crystal, case, method, remark, result
protolysis reaction RuF5(g) + (CH3)3CNH2(g) → Ru((CH3)3CNH)F4(g) + HF(g), -, ωB97M-V//ωB97X-D3(BJ), this method missed its lab check on activation energies; spin-contaminated, activation enthalpy at 298 K relative to the separated reactants on the doublet surface -40.0 kJ/mol
the gas-phase protolysis Ga(CH3)3 + CH3C(O)OH → Ga(CH3C(O)O)(CH3)2 + CH4, -, r2SCAN-D4//ωB97X-D3(BJ), the same calculation in ωB97M-V missed its lab check on activation energies, "ΔH‡ (298 K, singlet path, vs. separated reactants) -52.2 kJ/mol"
gas-phase ligand-exchange reaction WH2(CH3)4 + SiH4 → WH3(CH3)3 + SiH3CH3, -, r2SCAN-D4//ωB97X-D3(BJ), "not checked against measurements; part of the path wasn't followed, so the barrier may be higher", "ΔH‡ (298 K, singlet path, vs. separated reactants) 38.4 kJ/mol"
the gas-phase silylation MoBr4 + SiHCl3 → Mo(SiCl3)Br3 + HBr, -, PW6B95-D3(BJ)//ωB97X-D3(BJ) (ωB97X-V for some structures), not checked against measurements, "TS enthalpy relative to isolated reactants (triplet surface, T = 298 K) 132.5 kJ/mol"
oxidative addition reaction PtCl2(CO) + HBr → PtHBrCl2(CO) in the gas phase, -, PW6B95-D3(BJ)//ωB97X-D3(BJ), the same calculation in ωB97M-V missed its lab check on activation energies, "ΔH‡ (298 K, singlet path, vs. separated reactants) -8.5 kJ/mol"
protolysis reaction RuF5(g) + (CH3)2NNH2(g) → Ru(CH3N(CH3)NH)F4(g) + HF(g), -, r2SCAN-D4//ωB97X-D3(BJ), the same calculation in ωB97M-V missed its lab check on activation energies, activation enthalpy at 298 K relative to the separated reactants on the doublet surface -137.8 kJ/mol
gas-phase reaction RuHCl3 + H2 → RuH2Cl2 + HCl, -, ωB97M-V//ωB97X-D3(BJ), this method missed its lab check on activation energies; a ground state's spin is unsure, "ΔH‡ (298 K, singlet path, vs. separated reactants) 57.6 kJ/mol"
the gas-phase addition MoOCl4 + HF → Mo(OH)Cl4F, -, PBE0-D3(BJ)//ωB97X-D3(BJ), not checked against measurements, "ΔH‡ (298 K, singlet path, vs. separated reactants) 98.5 kJ/mol"
gas-phase ligand-exchange reaction MoHCl3 + SiH4 → MoH2Cl2 + SiH3Cl, -, CCSD(T)//ωB97X-D3(BJ), "not checked against measurements; its basis overbinds saddles with such heavy atoms, so the barrier is probably too low", "TS enthalpy relative to isolated reactants (triplet surface, T = 298 K) 88.3 kJ/mol"
the gas-phase addition Mo((CH3)3CN)2Cl2 + H2O → Mo((CH3)3CNH)((CH3)3CN)(OH)Cl2, -, PW6B95-D3(BJ)//ωB97X-D3(BJ), not checked against measurements, "ΔH‡ (298 K, singlet path, vs. separated reactants) 47.3 kJ/mol"
the gas-phase protolysis MoO2BrF + HF → MoO2F2 + HBr, -, CCSD(T)//ωB97X-D3(BJ), "the same calculation in ωB97M-V missed its lab check on activation energies; its basis overbinds saddles with such heavy atoms, so the barrier is probably too low", "ΔH‡ (298 K, singlet path, vs. separated reactants) 45.7 kJ/mol"
the gas-phase protolysis W(CH3)4(NH2)2 + NH3 → W(CH3)3(NH2)3 + CH4, -, r2SCAN-D4//ωB97X-D3(BJ), the same calculation in ωB97M-V missed its lab check on activation energies, "ΔH‡ (298 K, singlet path, vs. separated reactants) 48.4 kJ/mol"
oxidative addition reaction [Cu(acac)] + SiH2Cl2 → [CuH(SiHCl2)(acac)] in the gas phase, acac: acetylacetonate, PBE0-D3(BJ)//ωB97X-D3(BJ), the same calculation in ωB97M-V missed its lab check on activation energies; a lower saddle may exist, "TS enthalpy relative to isolated reactants (triplet surface, T = 298 K) 180.5 kJ/mol"
the gas-phase oxidative addition Rh(Me-amd)(CO)2 + SiH2Cl2 → Rh(Me-amd)(SiH2Cl)Cl(CO)2, "Me-amd: N,N'-dimethylacetamidinate", PBE0-D3(BJ)//ωB97X-D3(BJ), the same calculation in ωB97M-V missed its lab check on activation energies; a lower saddle may exist, "ΔH‡ (298 K, singlet path, vs. separated reactants) 71.2 kJ/mol"
gas-phase silylation Co(Me-amd)2 + Si2H6 → Co(Me-amd)(SiH3) + SiH3N(C(CH3)(NCH3))(CH3), "Me-amd: N,N'-dimethylacetamidinate", ωB97M-V//ωB97X-D3(BJ), not checked against measurements; the saddle lies below the separated products, ΔH‡ for the quartet channel at T = 298 K referenced to the isolated reactants 32.1 kJ/mol
gas-phase reaction Hf(N(CH3)2)3Cp + cyclo[NHSiH2NHSiH2] → Hf(NHSiH2NHSiH2(cyclo[CHCHCHCHCH]))(N(CH3)2)3, second reactant: a molecular model of a silazane ring of two Si; surface modeled: silicon nitride, PW6B95-D3(BJ)//ωB97X-D3(BJ), "not checked against measurements; another of the model's groups binds in the highest saddle, which may lie too low; a structure keeps a stray imaginary mode; part of the path wasn't followed, so the barrier may be higher", "ΔH‡ (298 K, singlet path, vs. separated reactants) 54.0 kJ/mol"